* Y<sub>2</sub>ZnSi (space group P4/mmm): HSE mean carrier speed at the Fermi energy 4.761 10⁵ m/s
* AlBN<sub>2</sub> (space group P3m1): LAK reciprocal of the direction-averaged inverse hole effective mass 0.770 m₀
* Hg2Mg3Se5 (space group R3m): r²SCAN reciprocal of the direction-averaged inverse hole effective mass 0.217 m₀
* Mo<sub>4</sub>CoGaS<sub>8</sub> (space group F-43m): BEEF-vdW (remark: doubtful: it includes the strain energy of another functional's geometry) formation energy from the elements -0.70 eV per atom
* In<sub>3</sub>AlP<sub>3</sub>Bi (space group Pm): PET-OMAD-S (machine-learned potential) mean atomic volume 26.7 Å^3/atom
* YGe<sub>3</sub> (space group Cmcm), (100)-plane biaxial strain: -1%: HSE calculated energy band gap 0.00 eV
* TiVO3 (space group R3c): r²SCAN (remark: not the ground state) maximum local spin moment 2.294 Bohr magnetons
* Lu<sub>6</sub>As<sub>2</sub>Sb<sub>3</sub>Bi (space group C2/m): GGA-PBEsol DOS near E<sub>F</sub> (about ±0.4 eV) 0.165 states/eV per atom
* Zn2InSb2 (space group I4/mmm), +2.4% biaxial strain in the (110) plane: vdW-DF-cx calculated energy band gap 0.00 eV
* CrCo<sub>3</sub>S<sub>4</sub> (space group P-43m): GGA-PBEsol formation energy from the elements -0.55 eV per atom
* SnZn<sub>4</sub>S<sub>3</sub>Se<sub>2</sub> (space group Imm2): optPBE-vdW mean atomic volume 24.2 Å^3/atom
* CrGa<sub>3</sub> (space group I4/mmm), cell parameters taken from CrAl<sub>3</sub>: r²SCAN magnetic moment per atom 0.66 μB/atom
* Ta2IrAl5 (space group C2/m), +3.6% uniaxial strain along [010], other dimensions held: r²SCAN average nearest-neighbor distance 2.760 angstrom, minimum first-shell distance around Al 2.760 angstrom, longest Al bond length in the first coordination shell 2.907 angstrom
* Zn<sub>3</sub>N<sub>2</sub> (space group I4/mmm), cell parameters taken from Mn<sub>3</sub>N<sub>2</sub>: r²SCAN DOS near E<sub>F</sub> (about ±0.2 eV) 0.240 states/eV per atom
* SrGaBi<sub>2</sub> (space group P4/mmm): HSE DOS near E<sub>F</sub> (about ±0.2 eV) 0.285 states/eV per atom, mean carrier speed at the Fermi energy 10.27 10⁵ m/s
* CsCl-type NiMn, -1% axial strain in the [001] direction: WC DOS near E<sub>F</sub> (about ±0.2 eV) 0.798 states/eV per atom, mean carrier speed at the Fermi energy 3.226 10⁵ m/s, spin polarization P close to the Fermi level -62.52 %, maximum local spin moment 3.327 Bohr magnetons